- VTa8 (I4/mmm): r²SCAN density of states N(E) averaged over approximately EF ± 0.4 eV 1.388 states/eV per atom
- TiZrI4, neutral Va_Zr in a sheet, supercell of 36 atoms: GGA-PBEsol VBM depth below vacuum 4.20 eV
- HgZn2Se3 (Cc), (010) surface, 18.5 Å film: HSE theoretical bandgap energy 1.74 eV
- Ga2Zn2Mn3 (C2/m): HSE density of states N(E) averaged over approximately EF ± 0.2 eV 0.259 states/eV per atom, spin polarisation of the electronic states near the Fermi level -36.56 %, maximum local spin moment 3.792 μ_B
- CaO4Cl2, neutral Va_O in a sheet, supercell of 28 atoms: optB88-vdW (remark: doubtful) EA 2.67 eV
- RhPdCuAl (F-43m), neutral Al-on-Rh antisite, 32-atom cell: r²SCAN mean outward relaxation of the nearest neighbours around the defect 0.050 Å, largest displacement of a host atom 0.135 Å
- Rh3Ir(110) surface (Pmmm), d_slab = 10.9 Å: WC theoretical bandgap energy 0.00 eV
- PdCrAs(010) surface (Pnma), d_slab = 3.8 Å: r²SCAN mean nearest-neighbour distance 2.504 Å, slab thickness between the outermost nuclei 2.136 Å, smallest interatomic separation 2.482 Å
- TiNi6Si3Ge (Amm2): LDA (remark: doubtful: it includes the strain energy of another functional's geometry) enthalpy of mixing ΔH_mix from the P-6m2 end members Ni6TiGe4 and Ni6TiSi4 -6.288 meV atom⁻¹
- Ta2Ti3C4 (C2/m), Mo_Ta, sublattice concentration 1/6: HSEsol density of states N(E) averaged over approximately EF ± 0.4 eV 0.268 states/eV per atom
- InCuRhZr, (110) film, around 9 angstroms thick, outermost copper swapped out for silver: r²SCAN density of states N(E) averaged over approximately EF ± 0.2 eV 0.682 states/eV per atom
- TaInOBr4 (C2): HSE theoretical minimum direct energy gap 1.909 eV, direction-averaged hole mass mh (harmonic mean) 0.491 mₑ
- Ta2Al4C5 (C2/m), neutral Va_C (next to 4 Al), 33-atom cell, chemical potentials of the pure elements: r2SCAN+SOC (remark: doubtful: it includes the strain energy of another functional's geometry) defect formation enthalpy ΔHf 1.59 eV
- chalcopyrite MgSiAs2, Rh_Mg, sublattice concentration 1/16: r2SCAN+rVV10 total spin magnetic moment of the cell 1 μ_B, maximum local spin moment 0.450 μ_B
- Ir3CoTa4Ge4 (R3m): MACE-MPA-0 (machine-learned potential) isotropic shear modulus μ (Hill approximation) 49.30 GPa, Hill Young's modulus EH 134.0 GPa, maximum phonon frequency at Γ (simulation cell) 195.1 1/cm, enthalpy of mixing ΔH_mix from the P-43m end members TaCoGe and TaIrGe 17.83 meV atom⁻¹, Voigt-Reuss-Hill Poisson ratio ν_VRH 0.359, polycrystalline longitudinal sound velocity 4.225 km/s
- BaMgAg (Pnma), (001) surface, 17.9 Å film: TM theoretical bandgap energy 0.00 eV
- NaBaBO3 (C2/m), S substituting for O (site 1 of 2), 1 in 24: r2SCAN+D4 theoretical largest energy gap near the Fermi level 4.179 eV, theoretical HOMO-LUMO gap 4.179 eV
- CaPdCuGa (R3m), (11-20) surface, 17.1 Å film: LDA work function φ 4.13 eV
- Ga2Al2PAs3 (Fmm2), neutral As interstitial, 40-atom cell, from the pure elements: MACE-MPA-0+D3(BJ) (machine-learned potential) defect formation enthalpy ΔHf 2.80 eV
- AlIn2P3(010) surface (Cmc21), d_slab = 10.5 Å: GGA-PBEsol surface energy per unit area 0.63 J m-2
- SrTeO4 (C2/c): GGA-PBEsol static relative permittivity 11.4
- Ga4Ba3Si2 (C2/m): LDA density of states N(E) averaged over approximately EF ± 0.4 eV 0.508 states/eV per atom
- In2AgAu6, (100) film, around 9 angstroms thick, outermost indium swapped out for copper: r²SCAN density of states N(E) averaged over approximately EF ± 0.2 eV 0.286 states/eV per atom
- ZnTi2Zr3 (P4/mmm): PET-MAD-S 1.6 (machine-learned potential) single-crystal elastic constant C44 53.02 GPa, Voigt-Reuss-Hill Poisson ratio ν_VRH 0.360, polycrystalline longitudinal sound velocity 4.515 km/s, polycrystalline shear wave velocity 2.112 km/s, Debye temperature derived from elastic moduli 261.4 K